[ωB97X-D3(BJ)] ligand-exchange pathway from HfI4 + BH3 to HfHI3 + BH2I in the gas phase: distance between the Hf and I atoms of the reacting bond in the first reactant = 2.64 angstrom, Mayer bond index for the Hf-I bond that reacts in the first reactant = 1.26, Hirshfeld charge of Hf in the first reactant = 0.39 e, second reactant's reacting B–H bond length = 1.20 angstrom, Mayer bond order in reactant 2 of the B–H bond involved in the reaction = 0.98, Hirshfeld charge on B in the second reactant = 0.18 e